Calculated properties

When a Ga atom (bonded to 4 O; 2.90 Å from the defect) at an O vacancy holding one H (charge -1; as H on metal; the missing O was bonded to 2 In, 1 Ga and 1 Zn; nearest metals Zn at 1.7 Å, Ga at 1.7 Å, In at 2.0 Å, In at 2.3 Å and Zn at 3.2 Å) in amorphous InGaZnO4 (cooled at 3 K/ps) is calculated with HSE06 on r2SCAN geometries (remark: such values missed their lab check; a learned potential made the glass; it may ionize in a larger cell; metals trap two of the electrons, and in HSE06 such forms are almost never as stable as charge +1), the ⁷¹Ga quadrupole coupling constant (C_Q) is -19.3 MHz.

We ran HSE06 on r2SCAN geometries on a Ga atom (bonded to 5 O at 1.92 to 1.97 Å) in amorphous oxide of In and Ga in the atomic ratio 2:1 (defect-free, quenched sample 1) (remark: such values missed their lab check; a learned potential made the glass) and found that its ⁷¹Ga quadrupole coupling constant (C_Q) is 21.9 MHz.